DFT results

SrCuAs (11-20) (space group P6_3/mmc), 6.3 Å thick layer | DFT (PBEsol) | calculated electronic band gap 0.16 eV
CoPd2Al3 (110) (space group P4/mmm), 8.2 Å thick layer | DFT (PBEsol) | calculated electronic band gap 0.00 eV
YNi2B2C (100) (space group I4/mmm), 5.3 Å thick layer | DFT (PBEsol) | calculated electronic band gap 0.00 eV [expt.: bulk YNi2B2C (I4/mmm): band gap = 0 eV (a metal, no gap)]
La2CoRhO6 (space group R-3) | r²SCAN+rVV10 (remark: doubtful: the run may have ended in a false, metastable or unconverged electronic or spin state) | calculated electronic band gap 0.00 eV
RhPt2Zn, (100) thin film, ~8 Å slab cut parallel to the {110} planes of the tetragonal parent structure | hybrid DFT (HSE06) | calculated electronic band gap 0.00 eV
Co5Te6, (10-11) thin film, approx. thickness 11 Å, S instead of the outermost Te | DFT (r2SCAN) | calculated electronic band gap 0.00 eV
ZnTa2O6 (space group P4_2/mnm) | hybrid DFT (HSE06) | calculated electronic band gap 4.43 eV [expt.: ZnTa2O6 (Pbcn): band gap = 4.36 eV]
HfAgZn, (10-10) film, about 13 Å thick (on the ordered crystal's own axes), with Au for the outermost Ag | hybrid DFT (HSE06) | calculated electronic band gap 0.00 eV